Simulation summary

- C₂₄H₃₂Br₂N₄O₆ (P1̄): r2SCAN+rVV10 bulk elastic modulus 13 GPa
- Cu₂YLaGeSi (P3m1): r2SCAN bulk elastic modulus 92 GPa
- Ta2SeS3 (P-6m2): r2SCAN+rVV10 bulk elastic modulus 53 GPa
- AlIn₄Hf₅ (P4/mmm): r2SCAN bulk elastic modulus 108 GPa